r2SCAN with HSE06 band edges gives Cl_{i} in Ca(OH)Cl [P63mc] a transition level above valence band (+1/0) of 1.84 eV, a transition level below conduction band (+1/0) of 5.06 eV, a transition level above valence band (0/-1) of 2.21 eV and a transition level below conduction band (0/-1) of 4.68 eV.
r2SCAN with HSE06 band edges gives V_{W} in wolframite-type MgWO4 [P2/c] (remark: further charges may be stable) a transition level above valence band (-3/-6) of 3.92 eV and a transition level below conduction band (-3/-6) of 0.93 eV.
DD-RSH-CAM gives H_{i} in In2GeS4 [Pnma] a transition level above valence band (+1/-1) of 1.26 eV and a transition level below conduction band (+1/-1) of 0.17 eV.
HSE06 gives V_{Se} in alpha-SnSe [Pnma] (remark: further charges may be stable) a transition level above valence band (+2/0) of 0.68 eV and a transition level below conduction band (+2/0) of 0.36 eV.
r2SCAN predicts that the (Mg_{B} + S_{N}) complex in c-BN has a transition level above valence band (+1/0) of 0.05 eV.
HSE06 predicts that H_{i} in Ge4Se9 [Pca21] has a transition level above valence band (+1/-1) of 1.52 eV and a transition level below conduction band (+1/-1) of 0.83 eV.
r2SCAN predicts that O_{i} in 4H-SiC [P63mc] has a transition level above valence band (+1/0) of 0.06 eV and a transition level above valence band (0/-2) of 2.01 eV.
HSE06 predicts that O_{i} in Ga2GeO5 [Cmcm] has a transition level above valence band (0/-2) of 2.46 eV and a transition level below conduction band (0/-2) of 2.08 eV.
DD-RSH-CAM gives V_{O} in Sr6Y2Al4O15 [C2] (4c (0.07, 0.61, 0.69)) (remark: further charges may be stable; From another starting structure this defect rearranged the whole cell, so a lower form exists, its energies are upper limits, and its levels may be wrong) a transition level above valence band (+2/+1) of 4.16 eV, a transition level below conduction band (+2/+1) of 3.31 eV, a transition level above valence band (+1/0) of 4.88 eV and a transition level below conduction band (+1/0) of 2.59 eV.
r2SCAN with HSE06 band edges gives V_{Cu} in Cu2MgSiS4 [I-42m] a transition level above valence band (0/-1) of 0.22 eV and a transition level below conduction band (0/-1) of 2.75 eV.
HSE06 gives N_{O} in leiteite (ZnAs2O4) (4e site (0.39, 0.63, 0.08)) a transition level above valence band (+1/0) of 0.11 eV, a transition level below conduction band (+1/0) of 4.74 eV, a transition level above valence band (0/-1) of 1.73 eV and a transition level below conduction band (0/-1) of 3.11 eV.
r2SCAN with HSE06 band edges gives V_{Sn} in HfSnO4 [Cmmm] a transition level above valence band (-3/-4) of 1.85 eV and a transition level below conduction band (-3/-4) of 2.27 eV.
r2SCAN+rVV10 with HSE06 band edges gives S_{Cd} in Cd3TeS2 [Fdd2] (Wyckoff 16b, (x, y, z) = (0.02, 0.08, 0.51)) (remark: further charges may be stable) a transition level above valence band (+2/+1) of 0.12 eV, a transition level below conduction band (+2/+1) of 1.55 eV, a transition level above valence band (+1/0) of 0.22 eV, a transition level below conduction band (+1/0) of 1.45 eV, a transition level above valence band (0/-1) of 1.21 eV and a transition level below conduction band (0/-1) of 0.46 eV.
r2SCAN+rVV10 with HSE06 band edges predicts that C_{As} in CaAs [P-62m] (2e site (0, 0, 0.29)) (remark: further charges may be stable) has a transition level above valence band (+1/0) of 0.14 eV and a transition level below conduction band (+1/0) of 0.25 eV.
HSE06 gives P_{S} in BaS2 [C2/c] a transition level above valence band (+1/0) of 0.50 eV, a transition level below conduction band (+1/0) of 2.21 eV, a transition level above valence band (0/-1) of 1.54 eV and a transition level below conduction band (0/-1) of 1.16 eV.
r2SCAN+rVV10 with HSE06 band edges gives N_{S} in 2H-WS2 [P63/mmc] a transition level above valence band (0/-1) of 0.16 eV and a transition level below conduction band (0/-1) of 1.42 eV.
HSE06 gives Ge_{N} in chalcopyrite BeGeN2 a transition level above valence band (0/-1) of 2.90 eV and a transition level below conduction band (0/-1) of 1.56 eV.
r2SCAN+rVV10 with HSE06 band edges gives Fe_{Mg} in AgMg2InTe4 [I-42m] a transition level above valence band (+1/0) of 0.55 eV, a transition level below conduction band (+1/0) of 1.51 eV, a transition level above valence band (0/-1) of 1.75 eV and a transition level below conduction band (0/-1) of 0.30 eV.
HSE06 predicts that V_{Te} in hexagonal GaTe [P63/mmc] has a transition level above valence band (0/-1) of 0.55 eV, a transition level below conduction band (0/-1) of 0.34 eV, a transition level above valence band (-1/-2) of 0.83 eV and a transition level below conduction band (-1/-2) of 0.07 eV.
HSE06 predicts that Sb_{Sn} in Zn2SnSe4 [I-4] has a transition level above valence band (+1/0) of 1.21 eV, a transition level below conduction band (+1/0) of 0.56 eV, a transition level above valence band (0/-1) of 1.57 eV and a transition level below conduction band (0/-1) of 0.20 eV.
HSE06 predicts that V_{O} in Ag2W2O7 [P-1] (lattice site 2i, frac. coords [0.17, 0.51, 0.7]) (remark: further charges may be stable) has a transition level above valence band (+2/0) of 1.96 eV and a transition level below conduction band (+2/0) of 0.89 eV.
r2SCAN+rVV10 with HSE06 band edges gives Br_{Te} in Ga2Te5 [I4/m] (site multiplicity 8, Wyckoff letter h, frac. coords 0.19 0.33 0) (remark: further charges may be stable) a transition level above valence band (+1/0) of 1.24 eV and a transition level below conduction band (+1/0) of 0.27 eV.
HSE06 gives interstitial S in Sr4Se3S [R-3m] (remark: further charges may be stable) a transition level above valence band (0/-2) of 2.79 eV and a transition level below conduction band (0/-2) of 0.30 eV.
HSE06 predicts that C on Si's site next to N on O's site in α-quartz SiO2 [P3221] has a transition level above valence band (0/-1) of 3.96 eV and a transition level below conduction band (0/-1) of 3.83 eV.
HSE06 gives O_{i} in YCo3O6 [C2/m] (remark: further charges may be stable) a transition level above valence band (0/-1) of 1.86 eV, a transition level below conduction band (0/-1) of 2.31 eV, a transition level above valence band (-1/-2) of 2.86 eV and a transition level below conduction band (-1/-2) of 1.31 eV.
HSE06 predicts that Al_{Ge} in GeSi7 [P-43m] has a transition level above valence band (0/-1) of 0.05 eV and a transition level below conduction band (0/-1) of 0.92 eV.
r2SCAN+rVV10 with HSE06 band edges gives Sb_{Se} in InSe3 [P1] (Wyckoff site 1a, x = 0.98, y = 0.73, z = 0.35) (remark: further charges may be stable) a transition level above valence band (+1/-1) of 0.65 eV and a transition level below conduction band (+1/-1) of 0.76 eV.
DD-RSH-CAM gives V_{Se} in AgIn2PSe2 [I-4m2] a transition level above valence band (+2/0) of 0.43 eV and a transition level below conduction band (+2/0) of 0.68 eV.
HSE06 predicts that V_{S} in orthorhombic Ag8GeS6 (Wyckoff site 4a, x = 0.12, y = 0.27, z = -0.01) (remark: further charges may be stable) has a transition level above valence band (+2/0) of 0.39 eV and a transition level below conduction band (+2/0) of 1.14 eV.
r2SCAN+rVV10 with HSE06 band edges predicts that V_{Hg} in MgHgTe2 [I-42d] (remark: further charges may be stable) has a transition level above valence band (+2/0) of 0.25 eV, a transition level below conduction band (+2/0) of 1.38 eV, a transition level above valence band (-1/-2) of 0.67 eV and a transition level below conduction band (-1/-2) of 0.96 eV.
r2SCAN with HSE06 band edges predicts that S_{Zn} in Zn3SeS2 [Cc] (Wyckoff site 4a, x = 0.02, y = 0.41, z = 0.01) has a transition level above valence band (+2/+1) of 0.09 eV, a transition level below conduction band (+2/+1) of 2.90 eV, a transition level above valence band (+1/0) of 0.68 eV, a transition level below conduction band (+1/0) of 2.30 eV, a transition level above valence band (0/-1) of 1.75 eV and a transition level below conduction band (0/-1) of 1.23 eV.
r2SCAN gives the (Mg_{Hf} + N_{O}) complex in monoclinic HfO2 [P21/c] (remark: the host may rearrange around Mg_Hf–N_O(+5); Mg_Hf–N_O(+5) may not be converged; Mg_Hf–N_O(+3) has rearranged away from the named sites) a transition level above valence band (+5/+3) of -0.56 eV.